{"compound": "AlAs", "system": "neutral vacancy on the Al sublattice, 54-atom cell", "method": "GGA-PBEsol", "remark": "doubtful: the moment doesn't fit the electron count, so bands are partly filled on this k-mesh", "total spin moment m_s of the cell [μB]": 1.25, "maximum atom-resolved spin moment [μB]": 0.092}
{"compound": "rutile WO2 (100) surface", "system": "5.0 Å film", "method": "BLYP", "D(E) averaged from about 0.2 eV below to about 0.2 eV above E_F [states/eV per atom]": 0.520}
{"compound": "WSSe", "space_group": "P3m1", "system": "nanosheet, 4 layers", "method": "r²SCAN", "remark": "doubtful", "electron affinity (EA) [eV]": 4.6}
{"compound": "Li2MgZrO4", "space_group": "I-4m2", "method": "r2SCAN+D3(BJ)-ATM", "theoretical minimum direct band gap [eV]": 3.868}
{"compound": "Ga6Te5Se", "system": "nanosheet", "method": "GGA-PBEsol", "average distance from each atom to its closest neighbor [angstrom]": 2.535, "vertical distance between the top and bottom atoms [angstrom]": 5.061, "a [angstrom]": 6.930, "average bond length from Se to its 3 closest atoms [angstrom]": 2.492, "average bond length from Te to its 3 closest atoms [angstrom]": 2.661}
{"compound": "PtPdTe4", "space_group": "P21/c", "method": "GGA-PBE", "remark": "doubtful: it includes the strain energy of another functional's geometry", "formation enthalpy [eV per atom]": -0.3}
{"compound": "InP (110) surface", "system": "4.2 Å film", "method": "GGA-PBEsol", "ionization energy [eV]": 5.4, "experiment": "ionisation energy = 5.77 eV (single crystal, (110) face, 1x1 surface)"}
{"compound": "Sc2AlN3 (001) surface", "space_group": "Immm", "system": "18.3 Å film", "method": "GGA-PBEsol", "surface energy [J/m^2]": 2.8}
{"compound": "SnSiO4", "space_group": "Pmmm", "method": "r²SCAN", "theoretical electronic band gap [eV]": 2.6}
{"compound": "BSbO4", "space_group": "I-4", "system": "neutral Li interstitial defect, 24-atom cell", "method": "HSE", "theoretical HOMO-LUMO gap [eV]": 1.252, "total spin moment m_s of the cell [μB]": 1, "maximum atom-resolved spin moment [μB]": 0.250}
{"compound": "In2Ga2Se3Te", "space_group": "P3m1", "system": "neutral vacancy on the Se sublattice (site 1 of 3), 32-atom cell", "method": "PBE+D3(BJ)", "mean outward relaxation of the nearest neighbours around the defect [angstrom]": -0.278, "largest displacement magnitude among host-lattice atoms [angstrom]": 0.283}
{"compound": "1T-HfS2", "space_group": "P-3m1", "system": "nanosheet, 3 layers", "method": "PET-OMat-S+D3(BJ) (machine-learned potential)", "cleavage energy E_cl [J/m^2]": 0.4}
{"compound": "RhCuAl4", "space_group": "I422", "method": "PET-MAD-S 1.6 (machine-learned potential)", "remark": "without LO-TO splitting", "maximum zone-center phonon frequency (no LO-TO splitting) [1/cm]": 355}
{"compound": "Cr4Mo3WN8", "space_group": "P-3m1", "method": "PET-OMat-S (machine-learned potential)", "cell volume per atom [A^3/atom]": 9}
{"compound": "SnGe7C4", "space_group": "Cm", "system": "Ga substituting for C (site 2 of 4), 25% Ga", "method": "GGA-PBE", "D(E) averaged from about 0.4 eV below to about 0.4 eV above E_F [states/eV per atom]": 0.170}
{"compound": "BiSbSeTe2", "space_group": "P2/m", "method": "PBE+D3(BJ)", "a [angstrom]": 7.354, "lattice parameter b [angstrom]": 4.237, "cell parameter along the c axis [angstrom]": 10.12, "density [g/cc]": 7.226, "average distance from each atom to its closest neighbor [angstrom]": 3.001, "lattice angle β of the conventional cell [degrees]": 104.1}
{"compound": "Li4NF (001) surface", "space_group": "I41/a", "system": "7.4 Å film", "method": "PBEsol+D3", "ionization energy [eV]": 2.1}
{"compound": "NbSn2S4Se2", "space_group": "Cm", "system": "nanosheet, 1 layer", "method": "PBE+D3(BJ)", "formation enthalpy [eV per atom]": -0.5}
{"compound": "Ga8Te2SeS5", "space_group": "P3m1", "method": "PET-OMat-S+D3(BJ) (machine-learned potential)", "formation enthalpy [eV per atom]": -0.5}
{"compound": "InGaAsSb", "space_group": "R3m", "system": "(11-20) surface, 6.6 Å film", "method": "GGA-PBEsol", "remark": "doubtful: it includes the strain energy of another functional's geometry", "surface energy [J/m^2]": 0.6}
{"compound": "In2Al3As5", "space_group": "C2", "system": "neutral In antisite on the As site (site 3 of 3), 40-atom cell", "method": "PBEsol+D3(BJ)", "remark": "doubtful", "total spin moment m_s of the cell [μB]": 0.377, "maximum atom-resolved spin moment [μB]": 0.032}
{"compound": "MoSe2", "space_group": "P63/mmc", "system": "Fe dopant on a Mo site, under -3% of biaxial strain in the (0001) plane, 1 in 8", "method": "LDA+U", "remark": "doubtful", "total spin moment m_s of the cell [μB]": 2.001}
{"compound": "C40 VSi2 (0001) surface", "system": "10.5 Å film", "method": "r²SCAN", "total magnetic moment per atom [μB per atom]": 0.2}
{"compound": "CuPt-ordered InGaP2", "space_group": "R3m", "method": "PBEsol+D3(BJ)", "remark": "doubtful: it includes the strain energy of another functional's geometry", "formation enthalpy [eV per atom]": -0.2}
{"compound": "Cd5SSe2Te2", "space_group": "R3m", "system": "(11-20) surface, 8.9 Å film", "method": "GGA-PBE", "ionization energy [eV]": 5.5}
{"compound": "fluorite-type CoSi2", "space_group": "Fm-3m", "method": "AM05", "D(E) averaged from about 0.4 eV below to about 0.4 eV above E_F [states/eV per atom]": 0.352}
{"compound": "BaSe2", "space_group": "C2/c", "method": "WC", "remark": "doubtful", "hole effective mass (harmonic mean over directions) [m₀]": 1.186}
{"compound": "NiAs-type CrTe (10-10) surface", "space_group": "P63/mmc", "system": "14.3 Å film", "method": "GGA-PBE", "workfunction [eV]": 4.5}
{"compound": "HfZrTi4N6", "space_group": "Pm", "method": "GGA-PBEsol", "cell volume per atom [A^3/atom]": 10}
{"compound": "GeAs", "system": "sheet", "method": "r²SCAN", "electron affinity (EA) [eV]": 3.7}
{"compound": "Mg4Se3Te", "space_group": "Cm", "system": "neutral vacancy on the Mg sublattice (site 2 of 4), 32-atom cell, from the pure elements", "method": "DFT-LDA", "remark": "doubtful: it includes the strain energy of another functional's geometry", "ΔE_f [eV]": 4.0}
{"compound": "Ge2SSe", "space_group": "Pmc21", "system": "nanosheet, 2 layers", "method": "rVV10", "remark": "doubtful", "electron affinity (EA) [eV]": 3.5}